Simulation summary

Q: What does HSE06@PBE give for the (010) surface of ordered Ge0.125Si0.875 (space group Cmm2, #35) (hydrogen-terminated film, 4.7 Å thick)?
A: The computed VBM–CBM gap is 1.69 eV.

Q: What does DFT (PBEsol) give for an In_Si center (site 5 of 5) in ordered Si0.5Ge0.5 (space group P1, #1) (substituted fraction x = 1/15)?
A: The computed widest gap in the density of states around E_F is 0.267 eV and the computed ε(lowest unoccupied) − ε(highest occupied) is 0.000 eV.
Measurements on Si0.5Ge0.5 (alloy, amorphous) find an optical gap of 1.45 eV (film, hydrogenated a-Si,Ge:H, about 50 at.% Ge, glow discharge, Tauc plot).

Q: What does DFT (PBE) give for Fe2ZnGe (space group P4/mmm, #123)?
A: The magnetization M is 0.37 Bohr magnetons per atom.

Task: estimate the r2SCAN meta-GGA result for a Cd_Ag center (14-fold site) in SrAg4Sb2 (space group R-3m, #166) (with 6.25% cadmium).
Answer: near-Fermi-level density of states (DOS, window half-width ≈ 0.4 eV) 0.158 states/eV per atom

Task: estimate the r2SCAN meta-GGA result for FePtPdNi (space group Pmmm) (remark: doubtful: it includes the strain energy of another functional's geometry).
Answer: ΔE_f -0.21 eV/atom

Task: estimate the PET-MAD-S 1.6 (machine-learned potential) result for the (100) surface of Ga2AlNP2 (space group Imm2, #44) (thickness t = 5.5 Å).
Answer: surface energy 1.06 J/m²

Q: What does PET-OMat-S+D3(BJ) (machine-learned potential) give for a neutral Al vacancy (site 2 of 4) in Al4P3As (space group Cm) (32-atom cell, from the pure elements)?
A: The formation energy is 5.35 eV.

Q: What does DFT (PBEsol) give for HfMoN2 (space group P-6m2, #187)?
A: The near-Fermi-level density of states (DOS, window half-width ≈ 0.2 eV) is 0.277 states/eV per atom and the mean Fermi velocity ⟨v_F⟩ is 2.505 10⁵ m/s.

Q: What does DFT (PBE) give for a free-standing 2D crystal of GaTe?
A: The CBM depth below vacuum is 3.44 eV.

Task: estimate the PBE0@PBE result for the (11-20) surface of ordered In0.5Al0.5N (space group P3m1, #156) (thickness t = 5.0 Å).
Answer: IP 6.35 eV

Q: What does r2SCAN meta-GGA give for the (010) surface of Ti2CN (space group C2/m) (4.5 Å film)?
A: The surface energy is 3.60 J/m².

Task: estimate the r2SCAN meta-GGA result for the (100) surface of ThPd2Si2 (space group I4/mmm, #139) (thickness t = 8.4 Å).
Answer: surface energy 1.75 J/m²